DFT results

A slab cut parallel to the (101) plane of Ag6Al (~9 Å thick ({771} of the parent cubic lattice), outermost Ag replaced by Zn) was studied in DFT-PBEsol, where its mean distance to the nearest neighbour equals 2.722 Å, its height between the outermost atoms equals 7.786 Å and its distance from a replaced site to the nearest atom of the rest of the film equals 2.632 Å. FeCo3Ni2 (P3m1, #156) was studied in SevenNet-0 (machine-learned potential), where its formation energy equals 0.06 eV per atom. the Sc6PtCu5(010) surface (Cmmm, #65) (20.5-Å-thick slab) was studied in WC, where its density of states within about 0.2 eV of the Fermi level equals 0.772 states/eV per atom. HfZrSn6S16 (Cm, #8) was studied in r2SCAN+D3(BJ) (remark: doubtful), where its hole mass (harmonic mean over directions) equals 0.426 m_e. Within B1WC, substitutional antimony on the silver site (Sb_{Ag}) (site 1 of 2) in Ag3AsS4 (Pmn21, #31) (site fraction 1/12) is found to have a theoretical widest gap near the Fermi level of 1.849 eV and a theoretical gap between filled and empty levels of 1.849 eV. Within DFT (LDA), the (10-11) surface of Ta3In2Se6 (R32) (15.1 Å film) is found to have a density of states within about 0.2 eV of the Fermi level of 0.321 states/eV per atom. the CsBr2(110) surface (I4/mmm, #139) (13.8-Å-thick slab) was studied in MS1, where its theoretical band gap equals 2.69 eV. A sheet of TeAsCl (P63mc) (1 layer) was studied in rVV10, where its mean electron effective mass equals 0.16 electron masses. Within DFT-HSE06, the neutral indium vacancy (V_{In}) (next to 4 Ag and 4 In) in Sr3Ag8In3 (C2/m, #12) (28-atom supercell, elemental reference states) (remark: doubtful: it includes the strain energy of another functional's geometry) is found to have a formation energy of 0.77 eV. Hf substituting for Zn in ZnTe (F-43m) (25% Hf) was studied in PBEsol+SOC (remark: doubtful: the moment doesn't fit the electron count, so bands are partly filled on this k-mesh), where its net spin moment of the cell equals 1.589 μB, its largest spin moment on one atom equals 0.735 μB and its largest orbital moment on one atom, in size equals 0.184 μB. Substitutional bismuth on the antimony site (Bi_{Sb}) (6-fold site) in kagome metal KV3Sb5 (site fraction 1/15) was studied in vdW-DF-C09 (remark: doubtful: it includes the strain energy of another functional's geometry), where its substitution energy equals 0.67 eV. Within SCAN+rVV10, a neutral native tellurium interstitial (Te_{i}) in Pb7S3Se3Te (P1, #1) (simulation box of 28 atoms) is found to have a theoretical widest gap near the Fermi level of 0.441 eV and a theoretical gap between filled and empty levels of 0.441 eV. A neutral native hafnium interstitial (Hf_{i}) in Hf3CrAl3Ge2 (P31m, #157) (27-atom supercell, elemental reference states) was studied in vdW-DF-cx (remark: doubtful: it includes the strain energy of another functional's geometry), where its formation energy equals 4.00 eV. the BaCuBi(110) surface (I41md, #109) (6.6-Å-thick slab) was studied in HISS, where its electron affinity equals 2.81 eV. Co7RhZn4B4 (P1, #1) was studied in DFT-HSE06, where its theoretical band gap equals 0.00 eV. the TaNiCu(11-20) surface (P-6m2, #187) (4.1-Å-thick slab) was studied in DFT-r2SCAN, where its density of states within about 0.2 eV of the Fermi level equals 0.932 states/eV per atom. Within DFT-PBEsol, Ni4Co8PdPt3 (P3m1) is found to have an elastic constant C13 of 141.8 GPa, an elastic constant C33 of 413.7 GPa, an elastic constant C44 of 81.29 GPa, a largest spin moment on one atom of 1.797 μB, an energy of mixing from NiCo2Pd and NiCo2Pt in the P3m1 structure of -2.226 meV/atom and a Poisson's ratio (Hill average) of 0.305. Within HSEsol, Ta2MoMn (P4/mmm, #123) is found to have a theoretical band gap of 0.00 eV. Within HSEsol, the (110) surface of CsTiSeS2 (P-1) (10.3 Å film) is found to have a theoretical band gap of 1.06 eV. Within rVV10, Ni substituting for Hf in 1T-HfTe2 (P-3m1) (1 in 9) is found to have a density of states within about 0.4 eV of the Fermi level of 0.370 states/eV per atom. Within MS0, the RbAuSeS2(100) surface (C2/c, #15) (12.1-Å-thick slab) is found to have an ionization potential of 5.12 eV. Within v2-sregTM, a slab cut parallel to the (110) plane of BeSnSb2 (approximately 11 Å thick, indexed in the ordered unit cell, with As on the outermost Sb sites) is found to have an ionization potential of 4.79 eV. The (11-20) surface of Ga3AlN2P2 (R3m) (8.8 Å film) was studied in DFT (LDA) (remark: doubtful: it includes the strain energy of another functional's geometry), where its surface energy equals 0.69 J/m². Within DFT-PBEsol, CdAl4SbAs3Se (Pm) is found to have a volume of 25.0 Å³ per atom. Within DFT-r2SCAN, the neutral barium vacancy (V_{Ba}) in BaLaNiBiO6 (Cm, #8) (simulation box of 40 atoms) is found to have a mean outward shift of the defect site's first shell of neighbours of 0.096 Å and a largest shift of a host atom of 0.212 Å. Within DFT-HSE06, the HfPd3(0001) surface (R-3m, #166) (18.3-Å-thick slab) is found to have a theoretical band gap of 0.00 eV. Within DFT-PBEsol, a neutral chromium-on-ruthenium antisite (Cr_{Ru}) (site 1 of 5) in CrRu5 (Cm, #8) (simulation box of 36 atoms) is found to have a density of states within about 0.4 eV of the Fermi level of 0.926 states/eV per atom. A neutral La vacancy in La3Pd2Ag (R-3c) (24-atom cell, from the pure elements) was studied in DFT-HSE06 (remark: doubtful: it includes the strain energy of another functional's geometry), where its formation energy equals 2.30 eV. Within HSE12, the Mn2As2O7(110) surface (C2/m, #12) (10.4-Å-thick slab) (remark: not the ground state) is found to have an ionization potential of 7.46 eV. Substitutional sulfur on the carbon site (S_{C}) in rock salt TaC (Fm-3m, #225) (site fraction 1/27) was studied in DFT-r2SCAN, where its density of states within about 0.4 eV of the Fermi level equals 0.314 states/eV per atom. the CaMg3Cu3(0001) surface (P63/m, #176) (10.6-Å-thick slab) was studied in DFT-PBEsol, where its surface energy equals 0.92 J/m². A sheet of AsS2 (C2) (1 layer) was studied in optB88-vdW, where its ionization potential equals 5.87 eV.